According to HSE06, Al_Si at the β-Si3N4/Si(111) interface (1.95×10¹⁴/cm²) (remark: energies inside the insulator are largely the cost of charging the slab; an idealized interface; this method failed its lab check) has a site energy w.r.t. the main interface site (substitutional, bulk-like Si) of 1.10 eV and a substitutional impurity energy in the first atomic plane of silicon, referenced to the principal interfacial site of 0.00 eV.